First-principles data

- ordered PdGe0.5Si0.5 (P21/m, No. 11): DFT (PBE) E_f -0.47 eV/atom